Computed values

* the reaction SiH2I2* → SiHI2* + H* on Si-terminated CoSi2(111) precovered with 2.7 Me-amd per nm², 1.49 nm² cell, Me-amd: N,N'-dimethylacetamidinate: r²SCAN+rVV10//rev-vdW-DF2 (remark: the same calculation in rev-vdW-DF2 missed its lab check on clean surfaces' barriers; the layer has a lower arrangement that the search missed; the barrier may be too low, as DFT didn't follow the whole path) activation barrier from the adsorbed reactant 0.48 eV, energy of the transition state relative to the gas-phase reactant -0.24 eV
* adsorbed CH3CH2OH → adsorbed CH3CH2O + adsorbed H on Rh(111) bearing 2.5 Me-amd ligands per nm², 1.57 nm² cell, Me-amd: N,N'-dimethylacetamidinate: rev-vdW-DF2 (remark: this method missed its lab check on clean surfaces' barriers) activation barrier from the adsorbed reactant 0.73 eV, reverse activation barrier from the separately adsorbed products 0.83 eV
* reaction Ni(EtCp)2* → Ni(EtCp)* + (EtCp)* on Al/Ni-terminated NiAl(110) precovered with 1.8 CH3CH(CH2)CH3 per nm², surface cell area 1.64 nm²: r²SCAN+rVV10//rev-vdW-DF2 (remark: the same calculation in rev-vdW-DF2 missed its lab check on clean surfaces' barriers; DFT didn't follow the whole path) activation barrier from the adsorbed reactant 0.78 eV, energy of the transition state relative to the gas-phase reactant 0.06 eV
* the reaction Ru(cymene)(chd)* → Ru(cymene)* + chd* on Ru(10-15), chd: 1,3-cyclohexadiene, cymene: p-cymene: rev-vdW-DF2 (remark: this method missed its lab check; an adsorbate's ring lies on the surface, and has nearly left its metal) activation barrier from the adsorbed reactant 0.48 eV
* the reaction MoF5* → MoF4* + F* on Mo(110) precovered with 3.6 C2H5 per nm², 1.12 nm² cell: r²SCAN+rVV10//rev-vdW-DF2 (remark: the same calculation in rev-vdW-DF2 missed its lab check on clean surfaces' barriers; it may split as it lands) activation barrier from the adsorbed reactant 0.36 eV
* cyclo[CCCH2CH2CCCHCH]_ads → cyclo[CCCH2CHCCCHCH]_ads + H_ads at the iridium (100) surface: r²SCAN+rVV10//rev-vdW-DF2 (remark: the same calculation in rev-vdW-DF2 missed its lab check) activation barrier from the adsorbed reactant 0.89 eV
* reaction SiH3CH3* → CH3* + SiH3* on Si-terminated tetragonal WSi2(112) precovered with 4.8 CH3 per nm², surface cell area 1.24 nm²: optB88-vdW//rev-vdW-DF2 (remark: the same calculation in rev-vdW-DF2 missed its lab check on clean surfaces' barriers; the surface itself rearranges; the layer rearranges into a higher form than its reference, and a lower one may exist; DFT didn't follow the whole path; further bonds break past the saddle) activation barrier from the adsorbed reactant 1.97 eV, reverse activation barrier from the separately adsorbed products 1.15 eV, energy of the transition state relative to the gas-phase reactant 1.66 eV, energy of the transition state less that on the clean surface, both relative to the gas 0.71 eV
* reaction Al(Me-amd)I2* → Al(Me-amd)I* + I* on Al/Cu-terminated θ-CuAl2(101), Me-amd: N,N'-dimethylacetamidinate: rev-vdW-DF2 (remark: this method missed its lab check; the saddle has no imaginary mode on a rigid slab) activation barrier from the adsorbed reactant 0.08 eV, energy of the transition state relative to the gas-phase reactant -1.66 eV